Computed values

Calculations on antipolar orthorhombic (Pbca) HfO2 doped with 6.25 cat.% Cd, charge-compensated by oxygen vacancies on 3.12% of the O sites (0 GPa, Hf30Cd2O62 quasirandom supercell, single configuration) with r2SCAN+rVV10 yield a V per cation of 33.14 Å3.